Calculated properties

Q: What does r2SCAN give for ZrN (Fm-3m, No. 225) ((100) biaxial tension, equal in-plane strains, zero out-of-plane normal stress) (remark: past the first instability in r2SCAN)?
A: The Zr-N bond length (most elongated bond) under a biaxial strain of 10% is 2.522 Å, the Zr-N bond length (most elongated bond) under a biaxial strain of 12% is 2.568 Å, the Zr-N bond length (most elongated bond) under a biaxial strain of 14% is 2.614 Å, the Zr-N bond length (most elongated bond) under a biaxial strain of 16% is 2.660 Å, the Zr-N bond length (most elongated bond) under a biaxial strain of 18% is 2.706 Å and the Zr-N bond length (most elongated bond) under a biaxial strain of 20% is 2.752 Å.